Calculated properties

r²SCAN+D3(BJ) gives WTiZrSnS₈ in No. 2 a computed band gap of 0.00 eV.